Q: What does HSE06+rVV10 on r²SCAN+rVV10 geometries give for Sb single atom on free-standing 1H-phase MoS2 monolayer with one Re dopant occupying one Mo site (where it lands, in a periodic sheet of 81 atoms)?
A: The highest filled level relative to the vacuum (on the atom's side) is -5.13 eV and the lowest empty level relative to the vacuum (on the atom's side) is -4.37 eV.

Q: What does HSE06+rVV10 on r²SCAN+rVV10 geometries give for one Al atom on free-standing monolayer 1H-MoS2 with Nb in place of one Mo (where it lands, in a periodic sheet of 81 atoms)?
A: The highest filled level relative to the vacuum (on the atom's side) is -6.14 eV and the lowest empty level relative to the vacuum (on the atom's side) is -4.10 eV.

Task: estimate the HSE06+rVV10 on r²SCAN+rVV10 geometries result for Ti single atom on defective free-standing 1H-MoS2 monolayer with a seven-atom vacancy (1 Mo + its 6 S neighbours) (where it lands, in a periodic sheet of 74 atoms).
Answer: highest filled level relative to the vacuum (on the atom's side) -6.07 eV and lowest empty level relative to the vacuum (on the atom's side) -5.57 eV

Q: What does r²SCAN+rVV10 give for a single Pt adatom on free-standing monolayer h-BN with one B monovacancy under 2% biaxial tensile strain (where it lands, in a periodic sheet of 71 atoms)?
A: The highest filled level relative to the vacuum (on the atom's side) is -4.37 eV and the lowest empty level relative to the vacuum (on the atom's side) is -3.85 eV.

Task: estimate the HSE06+rVV10 on r²SCAN+rVV10 geometries result for isolated gallium atom on a free-standing hexagonal BN monolayer with a single nitrogen vacancy (where it lands from above, in a periodic sheet of 71 atoms).
Answer: highest filled level relative to the vacuum (on the atom's side) -4.69 eV and lowest empty level relative to the vacuum (on the atom's side) -2.36 eV

Task: estimate the r²SCAN+rVV10 result for V adatom on free-standing h-BN monolayer containing a four-atom nanopore (one N and its three nearest neighbours) with O in place of its 6 rim atoms (where it lands, in a periodic sheet of 68 atoms).
Answer: highest filled level relative to the vacuum (on the atom's side) -2.39 eV and lowest empty level relative to the vacuum (on the atom's side) -1.64 eV

Task: estimate the HSE06+rVV10 on r²SCAN+rVV10 geometries result for one iridium atom on an unsupported, defect-free monolayer of InSe (where it lands, in a periodic sheet of 64 atoms).
Answer: highest filled level relative to the vacuum (on the atom's side) -5.88 eV and lowest empty level relative to the vacuum (on the atom's side) -4.26 eV

Q: What does r²SCAN+rVV10 give for single In atom on Se-deficient freestanding monolayer 1H-MoSe2, one Se atom removed from the top surface (where it lands from above, in a periodic sheet of 80 atoms)?
A: The highest filled level relative to the vacuum (on the atom's side) is -5.02 eV and the lowest empty level relative to the vacuum (on the atom's side) is -4.42 eV.

Q: What does HSE06+rVV10 on r²SCAN+rVV10 geometries give for one Mo atom on free-standing monolayer 1H-MoS2 with two S vacancies, one in each face and as close as they can be, at 4% biaxial tension (where it lands, in a periodic sheet of 79 atoms)?
A: The highest filled level relative to the vacuum (on the atom's side) is -5.78 eV and the lowest empty level relative to the vacuum (on the atom's side) is -5.03 eV.

Task: estimate the r²SCAN+rVV10 result for one Sn atom on free-standing monolayer 1H-MoS2 with two neighbouring empty S columns (where it lands, in a periodic sheet of 77 atoms).
Answer: highest filled level relative to the vacuum (on the atom's side) -5.80 eV and lowest empty level relative to the vacuum (on the atom's side) -5.16 eV

Q: What does r²SCAN+rVV10 give for single Nb atom on freestanding pristine monolayer PtSe2 in the 1T phase (where it lands, in a periodic sheet of 48 atoms)?
A: The highest filled level relative to the vacuum (on the atom's side) is -4.98 eV and the lowest empty level relative to the vacuum (on the atom's side) is -4.72 eV.

Task: estimate the HSE06+rVV10 on r²SCAN+rVV10 geometries result for one Na atom on a free-standing GaSe monolayer missing one Se atom from its upper face (where it lands from above, in a periodic sheet of 63 atoms).
Answer: highest filled level relative to the vacuum (on the atom's side) -4.44 eV and lowest empty level relative to the vacuum (on the atom's side) -3.63 eV

Q: What does r²SCAN+rVV10 give for single Li atom on freestanding 1H-MoSe2 monolayer with an Se divacancy formed by removing the top and bottom Se atoms of one column (where it lands, in a periodic sheet of 79 atoms)?
A: The highest filled level relative to the vacuum (on the atom's side) is -4.70 eV and the lowest empty level relative to the vacuum (on the atom's side) is -4.10 eV.

Q: What does r²SCAN+rVV10 give for one Ag atom on substrate-free monolayer 1H-MoS2 with a Mo-centred vacancy including three of its first-shell S atoms (cut from the top face) (where it lands from above, in a periodic sheet of 77 atoms)?
A: The highest filled level relative to the vacuum (on the atom's side) is -5.54 eV and the lowest empty level relative to the vacuum (on the atom's side) is -5.08 eV.

Task: estimate the HSE06+rVV10 on r²SCAN+rVV10 geometries result for one Ni atom on free-standing monolayer 1H-MoSe2 with one Se vacancy in the upper face (where it lands from above, in a periodic sheet of 80 atoms).
Answer: highest filled level relative to the vacuum (on the atom's side) -5.72 eV and lowest empty level relative to the vacuum (on the atom's side) -4.14 eV

Q: What does r²SCAN+rVV10 give for one Li atom on free-standing pristine monolayer 1H-MoS2, at 4% biaxial tension (where it lands, in a periodic sheet of 81 atoms) (remark: the spin state depends on the k-mesh)?
A: The highest filled level relative to the vacuum (on the atom's side) is -4.68 eV and the lowest empty level relative to the vacuum (on the atom's side) is -4.57 eV.